Computed values

Ga3B2NAs4 (space group R3m) | r2SCAN+SOC | DOS within ~0.2 eV of E_F 0.053 states/eV per atom